With BLYP, we obtain for the (110) surface of D03 triiron silicide (5.9-Å-thick slab) (remark: doubtful: it includes the strain energy of another functional's geometry) a surface formation energy of 1.60 J m-2.
Calculations on GaAlNP (R3m) with PBE yield an electronic density of states near the Fermi level (within about 0.2 eV) of 0.152 states/eV per atom and an average Fermi velocity of 5.315 10⁵ m/s.
With PBE+D3(BJ), we obtain for a neutral Br vacancy in GaSBr (Pmmn) (24-atom cell) a calculated largest gap near E_F of 1.246 eV and a calculated energy gap between occupied and unoccupied states of 0.000 eV.
With r2SCAN, we obtain for the (010) surface of orthorhombic Pd₄Au₃Ag₂In₃ (Imm2) (18.9-Å-thick slab) an electron work function of 4.41 eV.
With LDA, we obtain for a 2D form of tetragonal lead monoxide (PbO) (P4/nmm) (2-layer) a CBM depth below vacuum of 2.65 eV.
With PBEsol, we obtain for a (112̄0) thin film of dicalcium nitride (Ca₂N) (~9 Å thick, outermost Ca replaced by Sr) an electronic density of states near the Fermi level (within about 0.2 eV) of 0.402 states/eV per atom.
With PBE+D2, we obtain for rhombohedral Si₅GeN₈ (R3̄m) (remark: doubtful: it includes the strain energy of another functional's geometry) a heat of formation of -0.90 eV per atom.
Calculations on the (001) surface of tetragonal HfZrN₂ (I4₁/amd) (4.5-Å-thick slab) with PBE yield an electronic density of states near the Fermi level (within about 0.2 eV) of 0.497 states/eV per atom.
With PBE, we obtain for the (010) surface of orthorhombic FeNiB₂ (Amm2) (5.8-Å-thick slab) a surface formation energy of 2.85 J m-2.
Calculations on orthorhombic Zr₄NbC₃N₂ (Imm2) with PET-MAD-S 1.6 (machine-learned potential) yield a θ_D from elastic constants of 676.5 K.
Calculations on YMn6Sn3SiGe2 (P-6m2) with PBEsol (remark: doubtful: it includes the strain energy of another functional's geometry) yield a ΔH_mix relative to YMn₆Sn₄Ge₂ (P6/mmm) and YMn₆Si₄Ge₂ (P6/mmm) of 32.13 meV/atom.
Calculations on tetragonal RuCoAl₂ (P4/mmm) with PBE (remark: doubtful: it includes the strain energy of another functional's geometry) yield a heat of formation of -0.61 eV per atom.
With revPBE, we obtain for cubic Si₅C₃ (P4̄3m) (remark: doubtful) a θ_D from elastic constants of 859.8 K.
With r2SCAN, we obtain for ScBi3O4Se2 (Amm2) (remark: doubtful: it includes the strain energy of another functional's geometry) a heat of formation of -1.58 eV per atom.
Calculations on Ga on the In site (GaIn) in trigonal indium(III) antimonide (InSb) (P3m1) (1 of 18 replaced) with PBE yield an a-axis length of 4.667 angstrom, a lattice parameter c of 7.688 angstrom, an average nearest-neighbor distance at the 4-coordinate dopant site of 2.735 angstrom and a relative variation of the volume per atom of -0.922 %.
Calculations on rhombohedral RbCd₄As₃ (R3̄m) with PBE (remark: doubtful) yield an electronic density of states near the Fermi level (within about 0.2 eV) of 0.028 states/eV per atom.
Calculations on the (010) surface of orthorhombic SnSiO₄ (Cmmm) (9.8-Å-thick slab) with r2SCAN yield an ionization energy of 7.26 eV.
With PET-OMat-S (machine-learned potential), we obtain for the (001) surface of PdTe2 (Pa-3) (13.3 Å film) a surface formation energy of 0.22 J m-2.
Calculations on the (111) surface of cubic Al₂Ti (Fm3̄m) (17.8-Å-thick slab) with SCAN yield a calculated E_gap of 0.00 eV.
Calculations on the (001) surface of orthorhombic CoNi₂Si₆ (Immm) (5.7-Å-thick slab) with LDA (remark: doubtful: it includes the strain energy of another functional's geometry) yield a surface formation energy of 1.94 J m-2.
Calculations on the (001) surface of monoclinic zinc tungstate (10.0-Å-thick slab) with HSE06@PBE yield a calculated smallest valence-to-conduction band gap at the same k-point of 5.264 eV.
Calculations on Hf on the Ta site (HfTa) in rhombohedral Na₂TaNbO₆ (R3) (1 of 4 replaced) with r2SCAN yield a net μ_spin per cell of 1 μ_B and a largest single-site spin moment (m_max) of 0.115 μ_B.
With r2SCAN, we obtain for cubic HfZr₃C₄ (Pm3̄m) a compression modulus of 235 GPa.
Calculations on a 2D form of hexagonal NbOSe (P6₃mc) (2-layer) with r2SCAN yield a calculated E_gap of 0.00 eV.